Computed values

Compound & Space group & System & Theory & Remark & Result \\
\hline
2H-WS2 & P63/mmc & C on S's site, 2H polytype, at the measured lattice, charge 0, C3v symmetry, local vibrational mode: the 2nd highest of 2 & r2SCAN & - & fraction of the mode's kinetic energy localized on the defect's C atom 0.93; squared amplitude of the normalized mass-weighted eigenvector on a W atom 2.02 Å from the defect C 0.03; inclination to the c axis of the motion of the carbon atom in the defect 11 deg \\
gaseous CF3 & - & name: trifluoromethyl radical & ωB97M-V//ωB97X-D3(BJ) & - & C 2p weight in the excess-electron MO of the relaxed anion 35 %; C 2s weight in the excess-electron MO of the relaxed anion 31 %; F 2p weight in the excess-electron MO of the relaxed anion 27 %; proportion of the additional electron's orbital in the relaxed negative ion not described by the free atoms' occupied shells 6 %; RMS orbital radius of the additional electron in the relaxed negative ion 1.4 Å \\
elementary step CH3CH(CH3)C(CH3)CH3* + * → CH3C(CH3)C(CH3)CH3* + H* on Ru(0001) & - & - & RPBE//rev-vdW-DF2 & no saddle, as the path falls straight to the products & Ea along the proposed path (from the adsorbed reactant) 0.23 eV \\
cubic BAs & F-43m & interstitial H atom, charge state -1 & r2SCAN & - & distance between H and its nearest B neighbour 1.20 Å; H–B stretching force constant for the nearest B atom 16.7 eV/Å²; 2nd to 4th shortest H–B interatomic distance 2.21 Å; bond-stretching force constant between hydrogen and each of its 2nd to 4th closest boron atoms 0.3 eV/Å²; interatomic separation r(H-As) for the 3 As atoms closest to H 2.33 Å; radial force constant kr between H and each of its 3 nearest As neighbours 2.1 eV/Å² \\
gas-phase negative ion formation via e⁻ + CH2Br2 → CH2Br⁻ + Br & - & - & CCSD(T)//ωB97X-D3(BJ) & not checked against measurements & 0 K thermochemical threshold energy 1.81 eV \\
amorphous phase of InGaZnO4 (270 K/ps quench) & - & O atom (neighbours Ga at 1.80 Å (which has 4 O), Ga at 1.88 Å (5 O), In at 2.05 Å (6 O)), non-defective cell, melt-quench realization 4, spectrum broadened by 1 eV, photon energies calibrated using the experimental ZnO peak & r2SCAN with half a core hole & such values missed their lab check; a learned potential made the glass & onset energy of the oxygen K-edge NEXAFS spectrum at the 0.25 Mb level 533.02 eV; O K-edge XAS centroid (528–548 eV) 539.39 eV; location of the 1st of 3 maxima in the O K-edge absorption cross-section 536.5 eV; photon energy of O K-edge absorption peak 2 of 3 540.2 eV; O K-edge XANES peak position (peak 3 of 3) 546.6 eV \\
a-In-Ga-O (cation ratio In:Ga = 3:1) & - & O atom (neighbours In at 2.04 Å (which has 5 O), In at 2.14 Å (6 O), In at 2.17 Å (5 O); 5.48 Å from the defect) at an O vacancy holding one H (charge 0; as H on metal; the missing O was bonded to 2 In and 2 Ga; nearest metals Ga at 2.0 Å, In at 2.3 Å, Ga at 2.4 Å, In at 2.4 Å and Ga at 3.4 Å) & HSE06 on r2SCAN geometries & not checked against measurements; a learned potential made the glass; it may ionize in a larger cell; this form is never the stable one in HSE06 & isotropic component of the ¹⁷O hyperfine tensor -68.1 MHz; ¹⁷O hyperfine tensor eigenvalue closest to zero -58.2 MHz; ¹⁷O hyperfine tensor eigenvalue of second-largest magnitude -58.5 MHz; largest-magnitude principal value of the ¹⁷O hyperfine tensor -87.5 MHz \\
the gas-phase ion-pair formation e⁻ + GaHFCl → GaHF⁺ + Cl⁻ + e⁻ & - & - & CCSD(T)//ωB97X-D3(BJ) & not checked against measurements & 0 K thermochemical threshold energy 8.78 eV \\
a free-standing (01-12) film of 8 cation layers cut from α (corundum, R-3c) Al2O3 & - & indexed on a 4.8 × 4.8 × 13.0 Å cell, with 2 H2O taken up on each face per 24 Å² cell & r2SCAN on r2SCAN+rVV10 geometries & the same calculation in r2SCAN+rVV10 missed its lab check & surface formation energy (mean of both faces, relative to the crystal and free H2O at 0 K) -0.30 J/m^2; adsorption energy per H2O relative to the bare film (negative if favorable) -1.709 eV \\
electron-induced heterolytic cleavage RuO2H2 → RuO2H⁺ + H⁻ with isomerization of the cation in the gas phase & - & - & CCSD(T)//ωB97X-D3(BJ) & not checked against measurements; some of this molecule's thresholds have a large triples correction & 0 K thermochemical threshold energy 11.49 eV \\
zb-ZnO:Li,Sc with Li on 25% and Sc on 25% of cation sites & - & fully relaxed, single Zn24Li12Sc12O48 SQS & r2SCAN & not checked against measurements & energy above the wurtzite phase 62.6 meV per formula unit \\
ε-NiIn & P6/mmm & (10-11) top surface, current along [-12-10], single crystal with fully diffuse surfaces & r2SCAN + a Boltzmann size-effect model & not checked against measurements; its bulk resistivity comes from a calculation that missed its lab check & line resistivity at 295 K (5 nm CD, aspect ratio 1) 99.7 micro-ohm cm; line resistivity at 295 K (10 nm CD, aspect ratio 1) 65.0 micro-ohm cm; line resistivity at 295 K (20 nm CD, aspect ratio 1) 45.4 micro-ohm cm \\
gas-phase reaction Ba(Me-amd)2 → Ba(Me-amd) + Me-amd & - & Me-amd: N,N'-dimethylacetamidinato & PBE0-D3(BJ) & - & shortest Ba–N bond distance to the departing ligand in the reactant 2.630 Å; longest Ba-N bond length to the leaving ligand in the reactant 2.651 Å; cumulative Wiberg-Mayer bond order of the leaving ligand to the remaining fragment 0.31; atoms-in-molecules (AIM) charge on the leaving ligand in the reactant -0.81 e; electronic bond dissociation energy without fragment relaxation 391 kJ/mol \\
CF2 adsorbed on the bare (111) facet of Al & - & 0.91 intact molecules per nm² & r2SCAN+rVV10 & this method missed its lab check; at best metastable, as a reacted form is lower in r2SCAN+rVV10 & E_ads (negative for stable adsorption) -1.68 eV \\
isolated Li⁰–Xe⁰ atom pair & - & lowest electronic state found, classical scattering, repulsive part of the potential, vs. center-of-mass energy & scalar-relativistic MP2 & not checked against measurements & momentum transfer cross-section σmt at a collision energy of 100 eV 2.52 Å²; momentum transfer cross-section σmt at a collision energy of 300 eV 1.27 Å²; momentum transfer cross-section σmt at a collision energy of 1000 eV 0.523 Å²; momentum transfer cross-section σmt at a collision energy of 3000 eV 0.206 Å² \\
planar-constrained hexagonal h-Al0.83Sc0.17N with 16.7% of the cations replaced by Lu & - & fully relaxed, single Al32Sc8Lu8N48 SQS & PBEsol & not checked against measurements & lattice parameter a 3.461 Å; unit-cell parameter c 4.354 Å \\